Simulation summary

The (V_Ge–Bi_Ge) defect complex in Ge (at the measured lattice, charge 0, spin 1/2, about Cs symmetry, nucleus: Ge with 3 Ge at 2.46 to 2.49 Å, 3.59 Å from the atom with the most spin) was studied in HSE06 (remark: probably depends on the cell's size; sensitive to the k-mesh; rough, as it's sensitive to the k-mesh; the isotropic part lacks core polarization), where its isotropic ⁷³Ge hyperfine constant equals 10.3 MHz and its anisotropic ⁷³Ge hyperfine coupling constant b (A∥ = a + 2b) equals 2.08 MHz.